W (110), bare, inhibitor layer of acetylacetone (enol) (bound by Hacac → C5H7O2* + ½ H2), inhibitor coverage 0.7 nm⁻² (molecules), 1.48 nm² cell by r²SCAN+rVV10 (remark: this form may be reached only by further steps) => Φ 4.38 eV
surface step cyclo[CH(SiI)CHCHCHCH]* → (Cp)* + SiI* on the Si-terminated C54-TiSi$_2$(111) surface by r²SCAN+rVV10//rev-vdW-DF2 (remark: the same calculation in rev-vdW-DF2 missed its lab check) => reaction barrier measured from the adsorbed reactant 0.72 eV